DFT results

| compound | symmetry | case | method | remark | result | measured |
|---|---|---|---|---|---|---|
| Ir3Ni | #187 | (11-20) facet, 6.7 Å film | hybrid DFT (HSE06) | - | work function 4.9 eV | - |
| Ba2PtPd | - | (100)-oriented film, about 11 Å thick (on the ordered crystal's own axes), with Au for the outermost Pd | hybrid DFT (HSE06) | doubtful: this k-mesh is coarse for a metal | work function 2.5 eV | - |
| FeCoPt6 | #225 | - | PBEsol+DMFT | - | largest lasting moment of a d shell in the paramagnet 2.973 μB; largest instantaneous moment of a d shell 3.116 μB | - |
| InAlBSb3 | Cm | - | WC | - | density of states within about 0.4 eV of the Fermi level 0.080 states/eV per atom | - |
| rhombohedral Ba2BiTaO6 | - | germanium-for-tantalum substitution, 1 in 4 | DFT (r2SCAN) | doubtful | net spin moment of the cell 1 μB | - |
| Pt5Cu6Zn | #71 | (001) facet, 11.4 Å film | r²SCAN+D3(BJ)+SOC | - | density of states within about 0.2 eV of the Fermi level 0.568 states/eV per atom | - |
| Ba6Al3InO12 | #38 | - | hybrid DFT (HSE06) | - | calculated band gap 2.7 eV | - |
| Ta3O7F | Cmmm | (010) surface, 16.0 Å film | DFT-PBEsol | - | electron affinity 3.3 eV | - |
| Ca2HgBr6 | #12 | ultrathin sheet, 4 layers | r²SCAN+D3(BJ)-ATM | - | ionization potential 7.4 eV | - |
| α-magnesium silver antimonide | - | gold-for-silver substitution (9-fold site), 1 in 8 | hybrid DFT (HSE06) | - | substitution energy -0.4 eV | - |
| V9Mo2 | #12 | zirconium-for-vanadium substitution (site 3 of 5), 3.7% Zr | DFT-PBEsol | - | density of states within about 0.4 eV of the Fermi level 1.327 states/eV per atom | - |
| Ag7Cu2 | C2/m | (100) surface, 4.3 Å film | DFT (LDA) | - | calculated band gap 0.0 eV | - |
| LiSr3Ru2O9 | P-3 | neutral H interstitial, 45-atom cell, from the pure elements | MACE-MPA-0 (machine-learned potential) | - | formation energy -1.2 eV | - |
| YFeF6 | Fm-3m | (001) surface, 8.2 Å film | DFT (r2SCAN) | - | calculated band gap 2.4 eV | - |
| Zn3S2Te | #186 | - | hybrid DFT (HSE06) | - | volume 23 Å³ per atom | - |
| Ti3Cu2Al | #123 | silver-for-copper substitution, 1 in 8 | DFT-PBEsol | - | density of states within about 0.4 eV of the Fermi level 1.049 states/eV per atom | - |
| Sr2ScO3F | P4/nmm | - | DFT (r2SCAN) | - | calculated smallest direct gap 4.525 eV | - |
| D024 TiPt3 | - | strontium-for-titanium substitution (site 2 of 2), 1 in 12 | MS2 | - | density of states within about 0.4 eV of the Fermi level 0.468 states/eV per atom | - |
| HoPO4 (holmium phosphate) | #141 | - | DFT-PBEsol | - | lattice constant a 6.903 Å; lattice constant c 5.993 Å; density 6.046 g/cm³; mean distance to the nearest neighbour 1.675 Å; shortest distance between two atoms 1.549 Å | a = 6.877, c = 6.018 Å (xenotime, single crystal, single-crystal X-ray diffraction) |
| RuCo2Ni | #160 | - | DFT-PBEsol | - | calculated band gap 0.0 eV | - |
| monoclinic Pb2CoTeO6 | #12 | nickel-for-cobalt substitution, 1 in 4 | r²SCAN+rVV10 | - | substitution energy 0.0 eV | - |
| Rb2Zn3O4 | C2/c | neutral Zn vacancy (site 1 of 2), 36-atom cell, from the pure elements | r²SCAN+D3(BJ) | - | formation energy 4.7 eV | - |
| Zn2GeO4 (zinc germanate) | #141 | gallium-for-germanium substitution, 1 in 4 | DFT (r2SCAN) | - | substitution energy 1.2 eV | - |
| Ti2Mo2Ru | #139 | - | hybrid DFT (HSE06) | - | density of states within about 0.2 eV of the Fermi level 0.401 states/eV per atom | - |